First-principles data

Formula, Symmetry, System, Theory, Result
LuxBi1−xVO4 (x = 0.5), I4_1/a, randomly mixed alloy, DFT (r2SCAN), ⟨dNN(Lu–O)⟩ 2.34 Å; ⟨dNN(Bi–O)⟩ 2.43 Å
Ta0.25Mn0.75B2, P6/mmm, random alloy, DFT (r2SCAN), ⟨dNN(Ta–B)⟩ 2.39 Å; ⟨dNN(Mn–B)⟩ 2.35 Å
CdxMg1−xSiAs2 (x = 0.75), I-42d, randomly mixed alloy, DFT (r2SCAN), ⟨dNN(Cd–As)⟩ 2.65 Å; ⟨dNN(Mg–As)⟩ 2.61 Å
Mo3Si0.25Ga0.75, Pm-3n, randomly mixed alloy, DFT (r2SCAN), ⟨dNN(Mo–Si)⟩ 2.74 Å; ⟨dNN(Mo–Ga)⟩ 2.76 Å